r2SCAN+rVV10//rev-vdW-DF2 run on dissociation of adsorbed CH3C(CH2)N into adsorbed CH3CN and CH2 on the Si-terminated CoSi2(111) surface precovered with 16.1 silicon atoms per nm², supercell area of 1.12 nm² (remark: the same calculation in rev-vdW-DF2 missed its lab check on clean surfaces' barriers) finished: activation barrier from the adsorbed reactant = 2.04 eV, reverse activation barrier from the separately adsorbed products = 0.66 eV, energy of the transition state less that on the clean surface, both relative to the gas = 0.92 eV
r2SCAN+rVV10//rev-vdW-DF2 run on the reaction cyclo[C(CH3)(O)CHCCHCH]* → cyclo[C(CH3)(O)CHCCCH]* + H* on Rh(100) (remark: the same calculation in rev-vdW-DF2 missed its lab check) finished: activation barrier from the adsorbed reactant = 0.59 eV